Simulation summary

At the PET-MAD-S 1.6 (machine-learned potential) level, a S atom occupying a N lattice site (next to 2 Ge and 1 Hf) in HfGeN2O (Cm, no. 8) (1 out of 14) shows a ΔE_sub of 0.13 eV.
According to r2SCAN, Zr2CoPt (Pmc21, no. 26) has a θD^el of 261.9 K.
According to PBEsol, a thin film exposing the (101) face of Sr3Co2O4Cl2 (around 8 angstroms thick, outermost cobalt swapped out for nickel) has a WF of 4.27 eV.
At the r2SCAN level, AgAu3Al4O8 (Imm2, no. 44) shows a calculated density of 8.742 g cm⁻³, a mean NN distance of 1.961 Å, a length of lattice vector a of 2.895 Å, a length of lattice vector b of 24.48 Å, a lattice constant c of 5.011 Å and an average distance from Ag to its 2 nearest neighbors of 2.140 Å.